Formula  Symmetry  System  Theory  Remark  Result
ErPtGa$_5$  P4/mmm, no. 123  -  OFR2  4f moments left out  magnetization M 0.0 μ_B/atom
TaCuSi  P4/nmm, no. 129  -  Meep, on r2SCAN  -  image contrast of the mask's dense lines 95.0 %; mask-induced best-focus difference between two pitches 6.0 nm
LaAl$_3$SiC$_4$  Cm, no. 8  -  HSEsol  -  calculated minimum direct band gap 1.26 eV; volumetric mass density 4.50 g/cc; formation energy with respect to competing phases 50 meV per atom
PtSiS3  C2/m  -  r2SCAN+rVV10  -  compression modulus 30 GPa
CoAl$_4$  Cmmm, no. 65  -  r2SCAN  -  spin polarization of the current (negative for minority spin) 0.00 %; ω$_p$,min over all directions 3.62 eV; highest Drude plasma frequency along any direction 5.84 eV; ρλ product 18.5 10⁻¹⁶ Ω m²; product of bulk resistivity and mean free path along the most favourable axis 13.2 10⁻¹⁶ Ω m²; ρλ along the worst axis 26.3 10⁻¹⁶ Ω m²
K$_2$Sn$_2$O$_3$  C2/m, no. 12  -  HSE06  -  calculated minimum direct band gap 1.88 eV
CsK$_2$P  Fm$\bar{3}$m, no. 225  -  r2SCAN+rVV10  -  rigidity modulus 11 GPa; Young's modulus of elasticity 28 GPa
MgHf$_2$CoNi$_2$Sb$_2$As  P3m1, no. 156  -  Meep, on r2SCAN with the gap of HSE06  -  365 nm extinction ratio as a wire-grid polarizer 46.5 dB; wire-grid transmission for the passed polarisation at 365 nm 59 %
Ge$_3$Sb$_4$Se$_9$S$_3$  R3c, no. 161  -  r2SCAN  -  rigidity modulus 18 GPa; Young's modulus of elasticity 43 GPa
HgTaHS$_2$  R3m, no. 160  -  HSE06  -  calculated band gap 0.7 eV
Ni3PdCd2Ga2  P4/mmm  -  PBEsol  -  compression modulus 149 GPa
SbTe$_4$  R$\bar{3}$m, no. 166  (10$\bar{1}$7)-oriented surface  r2SCAN+rVV10  -  WF 4.5 eV